Calculated properties

Formula  Case  Method  Remark  Isotropic hyperfine constant a_iso of ¹³⁹La [MHz]  ¹³⁹La dipolar hyperfine term A_dip (A∥ = A_iso + 2A_dip) [MHz]
hexagonal lanthanum(III) oxide  (H_i–H_i) defect complex, charge -1, spin 1/2, about C2 symmetry, nucleus: La with 7 O at 2.35 to 2.87 Å and 1 H at 2.66 Å, 4.78 Å from the atom with the most spin, mean of 2 alike  hybrid DFT (HSE06)  this charge is never the stable one; the isotropic part lacks core polarization  21.3  3.16